Simulation summary

1. ordered CuCrP0.5As0.5 (space group No. 99): PBEsol density ρ 7.322 g cm⁻³, mean nearest-neighbor separation 2.373 angstrom, a 3.470 angstrom, cell parameter along the c axis 6.347 angstrom, mean first-shell distance ⟨R⟩ for the Cr site 2.710 angstrom
2. In3AlP4 (space group P3m1): PBE density ρ 4.122 g cm⁻³, mean nearest-neighbor separation 2.499 angstrom, a 4.122 angstrom, cell parameter along the c axis 13.56 angstrom, mean first-shell distance ⟨R⟩ for the P site 2.527 angstrom
3. cubic BTO (space group No. 221), under biaxial strain of +2.4% in the (110) plane: PBE density ρ 5.776 g cm⁻³, mean nearest-neighbor separation 2.184 angstrom, smallest first-neighbour distance of barium 2.803 angstrom, largest Ba–ligand distance in the first coordination shell 2.908 angstrom, perpendicular strain ε⊥ along the (110) normal -1.290 % [expt.: unstrained BaTiO3 (cubic, Pm-3m): density = 6.02 g/cm³]
4. Ga2BiCl (space group No. 187): rev-vdW-DF2 density ρ 5.427 g cm⁻³, mean nearest-neighbor separation 2.657 angstrom, a 3.719 angstrom, cell parameter along the c axis 19.62 angstrom, mean distance between the bismuth site and the 3 closest atoms 2.832 angstrom
5. ordered Zn0.25Cd0.75S0.75Se0.25 (space group No. 1), P1 configuration, 46% heteroatomic pairs: PBEsol density ρ 4.978 g cm⁻³, mean nearest-neighbor separation 2.437 angstrom, a 7.816 angstrom, cell parameter along the b axis 7.837 angstrom, cell parameter along the c axis 8.159 angstrom
6. ordered In0.25Ga0.75S (space group No. 156): PBE+D3(BJ) density ρ 4.167 g cm⁻³, mean nearest-neighbor separation 2.392 angstrom, a 3.654 angstrom, cell parameter along the c axis 15.58 angstrom, mean distance between the sulfur site and the 3 closest atoms 2.392 angstrom
7. YLuSc2O6 (space group No. 121): PBE density ρ 5.994 g cm⁻³, mean nearest-neighbor separation 2.105 angstrom, a 5.613 angstrom, cell parameter along the c axis 7.910 angstrom, mean distance between the scandium site and the 6 closest atoms 2.063 angstrom
8. ScBa2TaO6 (space group No. 123): PBEsol density ρ 7.113 g cm⁻³, mean nearest-neighbor separation 2.183 angstrom, a 5.832 angstrom, cell parameter along the c axis 4.094 angstrom, mean first-shell distance ⟨R⟩ for the Ba site 2.907 angstrom